Compound  Symmetry  System  Method  Remark  Result
O-enriched TiN(001)/monoclinic ZrO2(010)/TiN(001) heterostructure (O excess of 5.5 nm⁻²)  -  Ti atom (bonded to 4 O at 1.75 to 2.09 Å and 2 N at 2.13 to 2.27 Å; bonded to the added O; 1.2 Å outside the electrode's outer plane) at interstitial O (2.5 Å into the monoclinic ZrO2(010) from the electrode's outer plane) in a stack  LAK ΔSCF on r²SCAN geometries  atoms' shifts narrowly missed their lab check; one small model of the interface; includes a wider rearrangement of the stack; atoms move off their sites  core-level Ti 2p3/2 binding energy (from the Fermi level, calibrated to one measured line) 456.30 eV; core-level Ti 2p binding-energy shift (relative to the mean line inside the electrode without the defect) 1.38 eV
regular Si-Si bond with added H and F near the interface of nitrided SiO2 on Si(001)  -  z = 1.2 Å into Si, with z = 0 at interface 1  HSE06 hybrid DFT  one site in one model; not checked against measurements  binding energy (positive if bound) relative to a free H atom and a free F atom (charge 0 before and after) 6.84 eV; binding energy (positive if bound) relative to a free H atom and a free F atom (Fermi level at the VBM of Si) 6.84 eV; binding energy (positive if bound) relative to a free H atom and a free F atom (Fermi level at mid-gap of Si) 6.84 eV; binding energy (positive if bound) relative to a free H atom and a free F atom (Fermi level at the CBM of Si) 6.84 eV
the reaction Ru(cymene)(chd)* → Ru(cyclo[CH2CHCHCHCHCH])(cymene)* + H* on Ru(10-15) precovered with 0.6 cymene per nm²  -  1.69 nm² cell, chd: 1,3-cyclohexadiene, cymene: p-cymene  harmonic transition-state theory on rev-vdW-DF2  this method missed its lab check on clean surfaces' barriers; an adsorbate's ring lies on the surface, and has nearly left its metal; it may split as it lands; the barrier may be far too high, as the path may not begin at the reactant's lowest pose; the layer rearranges into a higher form than its reference, and a lower one may exist; the search may have missed a lower arrangement of the layer; may be too fast, as any rise to the separated fragments isn't counted  log10 of the forward rate constant in s⁻¹ (200 °C) 8.3; log10 of the forward rate constant in s⁻¹ (300 °C) 9.2; log10 of the forward rate constant in s⁻¹ (400 °C) 9.8
reaction Ni(CH2CHCH2)(Cp)* → Ni(Cp)* + CH2CHCH2* on Ni/Si-terminated NiSi(111) precovered with 2.6 Si per nm²  -  supercell area of 1.16 nm²  r²SCAN+rVV10//rev-vdW-DF2  the same calculation in rev-vdW-DF2 missed its lab check on clean surfaces' barriers  activation barrier from the adsorbed reactant 0.33 eV
clean (111) surface of platinum  -  Si atom (in C3H9Si; bonded to 3 C, and to Pt of the surface) of reacted SiHMe3 (split into C3H9Si (on Pt) and H (on Pt)), 0.94 nm⁻² coverage  r²SCAN ΔSCF on r²SCAN+rVV10 geometries  not checked against measurements; other products may be lower  core-level Si 2p3/2 binding-energy shift (relative to Si bonded to H and 3 C in gaseous SiHMe3, after adding the adsorbate-free surface's work function) -1.06 eV; initial-state part of the Si 2p3/2 shift (relative to Si bonded to H and 3 C in gaseous SiHMe3, after adding the adsorbate-free surface's work function) 1.48 eV; final-state (screening) part of the Si 2p3/2 shift (relative to Si bonded to H and 3 C in gaseous SiHMe3, after adding the adsorbate-free surface's work function) -2.54 eV
CoSi  P213  randomly placed interstitial C atoms, 3.1 per 100 lattice sites, begun with parallel moments  LDA on PBEsol geometries  the interstitials may not be on their most stable site  mean size of an atom's magnetic moment 0.00 μB; largest size of an atom's magnetic moment 0.00 μB
single-layer WS2  -  one impact of a neutral 5 eV H atom, normally incident, impact parameters 0.49 Å (S, at the top) and 1.42 Å (W, 1.6 Å below the top), 0 K, depth zero at the highest host atom, positive inward, negative outward  r²SCAN molecular dynamics  one trajectory, not a mean  kinetic energy of the slab (at 0.3 fs) 0.00 eV; kinetic energy of the slab (at 2.3 fs) 0.00 eV; kinetic energy of the slab (at 4.3 fs) 0.00 eV; kinetic energy of the slab (at 6.4 fs) 0.00 eV; kinetic energy of the slab (at 7.8 fs) 0.10 eV; kinetic energy of the slab (at 9.2 fs) 0.30 eV
HZO  No. 7  N–Y defect pair (NO–YZr), polar orthorhombic phase, alternating Hf and Zr (001) planes, +3 charge state, 3-fold coordinated O site, C1 symmetry  r2SCAN meta-GGA  -  mean distance from N to 2 O neighbours (for the defect's N) 1.349 Å; net spin moment 1 μB
reaction Ni(Me-amd)2* + H* → Ni(Me-amd)* + HMe-amd* on Ni(111)  -  HMe-amd: N,N'-dimethylacetamidine, Me-amd: N,N'-dimethylacetamidinate  rev-vdW-DF2  this method missed its lab check; the saddle is only one stage's, and another may be higher; DFT didn't follow the whole path  activation barrier from the separately adsorbed reactants 1.54 eV
iridium dioxide  No. 136  Hf diffusing by the vacancy mechanism, at an Ir lattice site with a paired Ir vacancy, rich limits bounded by the pure elements or by spontaneously forming vacancies, no competing compounds included  RPBE on r²SCAN geometries  the same calculation in r2SCAN missed its lab check; a structure wasn't relaxed in its final electronic state; diffusion in real samples may be far faster  activation energy of diffusion with equilibrium vacancies (Ir-rich) 6.26 eV; activation energy of diffusion with equilibrium vacancies (O-rich) 4.44 eV
cleavage of the Si–C bond in SiF3-CH2SiH3 (model cluster for SiC or SiCO) by aqueous NH2O⁻  -  microsolvated by 3 extra waters, 1 mol/L etchant, associative route  PBE0-D3(BJ)/SMD//B3LYP-D4  this method missed its lab check; no saddle was found, so a constrained structure stands in for it  Gibbs energy of the first transition state relative to the separated reactants (Si-O forms and 2 H transfers, 25 °C) 45.6 kJ/mol
Cl at the coincidence interface of Ru(0001) with β-Si3N4(0001)  -  most stable interstitial site, one solute atom per 1.58 nm², matched at 25:3 surface cells, rotated by 30°, Si3N4 strained by 2.6% and 2.6%  r2SCAN meta-GGA  not checked against measurements; an idealized interface, with no sites tried inside the Si3N4  segregation energy from a substitutional site in bulk Ru (negative if bound) -3.33 eV
Sr/Ta-codoped Hf0.5Zr0.5O2 in the antipolar Pbca phase, 3.12 cation% Sr and 6.25 cation% Ta  -  zero stress, one Zr15Hf14Ta2SrO64 special quasirandom structure (SQS)  HSE06 on r²SCAN+rVV10 geometries  not checked against measurements  calculated band gap (counting any defect levels) 5.21 eV
a-InGaO (In:Ga = 3:1)  -  In atom (neighbours O at 2.07, 2.09, 2.11, 2.13 and 2.36 Å; nearest metal In at 3.26 Å; 1.96 Å from the defect) at an O vacancy with one H 3.2 Å away (charge 0; as H on metal; the missing O was bonded to 4 In; the metals nearest to the vacant site are In at 1.9 Å, In at 2.0 Å, In at 2.4 Å, In at 3.8 Å and In at 3.8 Å)  r2SCAN meta-GGA  not checked against measurements; a learned potential made the glass; it may ionize in a larger cell; this method's Ga and In couplings were 30 to 70% too small in two measured radicals; the isotropic part lacks core polarization; this form is never the stable one in HSE06  isotropic ¹¹⁵In hyperfine coupling 442 MHz; principal ¹¹⁵In hyperfine value (smallest in size) 423 MHz; principal ¹¹⁵In hyperfine value (middle in size) 427 MHz; principal ¹¹⁵In hyperfine value (largest in size) 476 MHz
NiSi2  Fm-3m  interstitial Os  r2SCAN meta-GGA  not checked against measurements; it pushes an atom of Ni off its site  solution energy (against bulk Os) 0.60 eV
TiN  Fm-3m  ordered alloy with Cr on 1 of 8 Ti sites, neutral Ti7CrN8 cell of symmetry Fm-3m, in tension along [100], other stresses relaxed  r2SCAN meta-GGA  the structure may change to another form before the highest stress; the magnetic moment jumps along the path  magnetic moment (per 16-atom cell, at 7.5% tensile strain) 1.52 μB; magnetic moment (per 16-atom cell, at 10% tensile strain) 2.41 μB; magnetic moment (per 16-atom cell, at 12.5% tensile strain) 2.5 μB; magnetic moment (per 16-atom cell, at 15% tensile strain) 2.43 μB; magnetic moment (per 16-atom cell, at 17.5% tensile strain) 2.35 μB; magnetic moment (per 16-atom cell, at 20% tensile strain) 2.26 μB
O_i in a-In-Ga-O (In:Ga = 2:1)  -  at a site where it rests at charge 0 as a peroxide ion, with O bonded to Ga at 2.14 Å, In at 2.24 Å, In at 2.44 Å, and O bonded to Ga at 2.05 Å, In at 2.23 Å, In at 2.40 Å, In at 2.63 Å, Fermi level at the conduction band minimum, against ½O2  HISS  a learned potential made the glass; not checked against measurements, and a related check on crystals missed; one site in one model  formation energy (charge -2) -2.53 eV
3C-SiC crystal (F-43m) with 3.0×10²¹ vanadium atoms per cubic centimeter incorporated on 6.25% of its silicon sites  -  neutral dopant in a -42m configuration, repeated periodically, cell clamped at the dopant-free r2SCAN lattice, SO coupling ignored  LAK on r²SCAN geometries  not checked against measurements; another form is close in energy, and other methods may prefer it  calculated mean energy of the majority-spin impurity band in the gap (above the valence band edge) 1.38 eV; calculated bottom of the majority-spin impurity band in the gap (above the valence band edge) 1.28 eV; calculated top of the majority-spin impurity band in the gap (above the valence band edge) 1.47 eV; filling of the majority-spin impurity band in the gap 100 %; share on V of the majority-spin impurity band in the gap 82 %; share on V's neighbors of the majority-spin impurity band in the gap 4 %
HfO2/SiO2 on Si0.5Ge0.5(001) strained to Si  -  Si atom (bonded to 3 O at 1.61 to 1.66 Å and 1 Si at 2.50 Å; 1.2 Å from the defect's centre; 2.5 Å into the amorphous SiO2 from the Si0.5Ge0.5/SiO2 interface at the channel's upper face) at an O vacancy (charge 0; 2.3 Å into the amorphous SiO2 from the Si0.5Ge0.5/SiO2 interface at the channel's upper face) in a stack  HSE06 ΔSCF  atoms' shifts narrowly missed their lab check; one small model of the interface; the alloy is an ordered stand-in; the frozen core made Si's shifts 12% too large in test molecules  core-level Si 2p binding-energy shift (relative to the same atom without the defect) -0.70 eV
a-InZnO (In:Zn = 1:3)  -  O atom (neighbours Zn at 1.92 Å (which has 4 O), Zn at 1.94 Å (5 O), In at 2.12 Å (5 O), In at 2.23 Å (6 O)), quenched sample no. 7, free of defects  LAK ΔSCF on r²SCAN geometries  not checked against measurements; a learned potential made the glass  core-level O 1s binding-energy shift (relative to its element's mean in the defect-free film) 0.17 eV
H loss from SiH3Cl* to give SiH2Cl* and H* on the Si-terminated (110) facet of Mo3Si already carrying 17.7 F adatoms per nm²  -  supercell area of 1.35 nm²  optB88-vdW//rev-vdW-DF2  the same calculation in rev-vdW-DF2 missed its lab check on clean surfaces' barriers; the surface itself rearranges; the layer rearranges into a higher form than its reference, and a lower one may exist; it binds differently on the clean surface  energy of the transition state less that on the clean surface, both relative to the gas 3.81 eV
Si(100)-(2×1):Cl with one Cl per dimer Si atom  -  one impact of a neutral 50 eV Xe atom, normal incidence at 0 K, aimed 0.1 Å off the highest Si, the path missing an Cl 1.9 Å above the top by 0.75 Å and a top-level Si by 0.10 Å, when the force on the projectile is largest  r2SCAN meta-GGA  not checked against measurements; one trajectory, not a mean  potential energy (relative to the slab at rest and the projectile far away) 11.40 eV
aluminum nitride  No. 186  N-site C at an a+c mixed threading dislocation (TMD), slip vector 1/3⟨11-23⟩, slip plane (1-100), line sense [0001], minimum-energy core found, single defect in a cell 10.0 Å long along the line  HSE06 on r²SCAN geometries  the same calculation in r2SCAN missed its lab check in Si; may not be converged with the cell's size  binding energy to the dislocation (positive if they attract, charge -1) 1.09 eV; binding energy to the dislocation (positive if they attract, charge +1) 3.64 eV; binding energy to the dislocation (positive if they attract, charge 0) 1.94 eV
aniline adsorbed on fluorinated monoclinic ZrO2(001), with 7.5 bridging F per nm²  -  coverage 0.93 per nm², intact  r²SCAN+rVV10  -  shortest bond from adsorbate N to surface Zr 2.43 Å; largest change in C-N bond length on adsorption 0.046 Å; largest change in N-H bond length on adsorption 0.014 Å; largest change in C-C bond length on adsorption -0.010 Å